r²SCAN+U predicts that LiFe(O<sub>2</sub>)<sub>2</sub> in P4<sub>2</sub>/n has a largest atomic moment of 3.63 μB, a magnetisation of 0.00 T and a lead of parallel spins over the best other order of -94 meV per magnetic atom.
r²SCAN+U predicts that NiFe<sub>2</sub>O<sub>4</sub> in Imma has a largest atomic moment of 3.93 μB, a magnetisation of 0.00 T and a lead of parallel spins over the best other order of -191 meV per magnetic atom. In experiments on NiFe2O4 (inverse spinel, Fd-3m), the ordered moment is 4.86 μB (for Fe, tetrahedral A site, neutron diffraction). In experiments on NiFe2O4 (spinel, Fd-3m), the saturation magnetisation is 0.34 T (saturation).